1. Mn3Pt4Cu [Pmmm, orthorhombic]: DFT (r2SCAN) ρλ along the worst axis 22.8 ×10⁻¹⁶ Ω m², transport spin polarisation 32 %
2. Ca4AuBiO [I4mm, tetragonal]: r2SCAN+rVV10 ρλ along the worst axis 58.8 ×10⁻¹⁶ Ω m²